W3SeS [Cmcm] by PET-OMat-S (machine-learned potential) (remark: doubtful: it includes the strain energy of another functional's geometry) → formation energy referenced to the I4/mmm phases of W3S2 and W3Se2 -3.653 meV atom⁻¹
orthorhombic ordered W3Se1.5S0.5 [Amm2, no. 38] by OFR2 (remark: doubtful: it includes the strain energy of another functional's geometry) → formation energy referenced to the I4/mmm phases of W3S2 and W3Se2 24.01 meV atom⁻¹